Computed values

Crystal  Space group  System  Theory  Result
LuPd2Sn  Fm-3m  +1.5% shear strain between [001] and [110]  r2SCAN  electronic density of states near the Fermi level (within about 0.2 eV) 0.409 states/eV per atom; mean magnitude of the group velocity on the Fermi surface 6.092 10⁵ m/s; Drude ħω_p (rms average over x, y and z) 4.939 eV; direction-averaged ρλ 13.57 10⁻¹⁶ Ω m²; energy relative to the unstrained structure 0.504 meV/atom; shear stress component 0.599 GPa
tetragonal Hf1 N4 Nb3  I4/mmm  -  PBEsol  electronic density of states near the Fermi level (within about 0.2 eV) 0.459 states/eV per atom
AlB2-type ScB₂  -  ε_biax = -0.8% in the (0001) plane  TM  electronic density of states near the Fermi level (within about 0.2 eV) 0.303 states/eV per atom; mean magnitude of the group velocity on the Fermi surface 6.202 10⁵ m/s; energy relative to the unstrained structure 2.401 meV/atom; direction-averaged in-plane stress σip (positive for tension) -4.351 GPa
Ta2CO  P-3m1  -  PBEsol  electronic density of states near the Fermi level (within about 0.2 eV) 0.364 states/eV per atom; GH 155.6 GPa; isotropic Young's modulus in the Voigt–Reuss–Hill (VRH) scheme 394.9 GPa; elastic stiffness c11 483.7 GPa; elastic stiffness c12 212.1 GPa; elastic stiffness c13 149.0 GPa
tetragonal Ni1 Ru1 W2  P4/mmm  -  HSE06  electronic density of states near the Fermi level (within about 0.2 eV) 0.399 states/eV per atom; mean magnitude of the group velocity on the Fermi surface 6.791 10⁵ m/s; GH 142.5 GPa; isotropic Young's modulus in the Voigt–Reuss–Hill (VRH) scheme 371.4 GPa; elastic stiffness c11 421.3 GPa; elastic stiffness c12 314.9 GPa
La2PtAuZn4  Amm2  -  HSE06  electronic density of states near the Fermi level (within about 0.2 eV) 0.428 states/eV per atom
monoclinic Ni1 V5  P2/m  +1.5% equibiaxial strain in (001), other strain components zero  BEEF-vdW  electronic density of states near the Fermi level (within about 0.2 eV) 1.367 states/eV per atom; energy relative to the unstrained structure 6.950 meV/atom; direction-averaged in-plane stress σip (positive for tension) 5.728 GPa
YTi2N3  P-3m1  -  HSE06  electronic density of states near the Fermi level (within about 0.2 eV) 0.275 states/eV per atom
monoclinic Ag1 Al1  P2/m  -  r2SCAN+SOC  electronic density of states near the Fermi level (within about 0.2 eV) 0.319 states/eV per atom
orthorhombic Hf1 La2 Y1  Pmmm  -  HSE06  electronic density of states near the Fermi level (within about 0.2 eV) 0.734 states/eV per atom; mean magnitude of the group velocity on the Fermi surface 4.263 10⁵ m/s
rhombohedral C1 Ge6 Si1  R3m  +0.5% [0001] uniaxial strain  r2SCAN  electronic density of states near the Fermi level (within about 0.2 eV) 0.059 states/eV per atom; energy relative to the unstrained structure 0.277 meV/atom; uniaxial stress σ (positive in tension) 0.929 GPa
tetragonal Cd1 Cu1 Mg1  P4/nmm  -  HISS+SOC  electronic density of states near the Fermi level (within about 0.2 eV) 0.192 states/eV per atom
MoPt  Pmma  +1.2% shear strain between [010] and [001]  PBEsol+SOC  electronic density of states near the Fermi level (within about 0.2 eV) 0.773 states/eV per atom; mean magnitude of the group velocity on the Fermi surface 3.457 10⁵ m/s
trigonal Hf1 Te6 Ti1 Zr1  P312  -  r2SCAN+D3(BJ)  electronic density of states near the Fermi level (within about 0.2 eV) 0.319 states/eV per atom
rhombohedral Al4 Bi1 P3  R3m  -  r2SCAN  electronic density of states near the Fermi level (within about 0.2 eV) 0.084 states/eV per atom
tetragonal B1 Ni2  I4/mcm  ε_biax = -1% in the (001) plane  r2SCAN  electronic density of states near the Fermi level (within about 0.2 eV) 0.553 states/eV per atom; energy relative to the unstrained structure 2.687 meV/atom; direction-averaged in-plane stress σip (positive for tension) -5.265 GPa